DFT results

Pt3SnBi5 in P2/m / r²SCAN / net moment: 0.00 μB per atom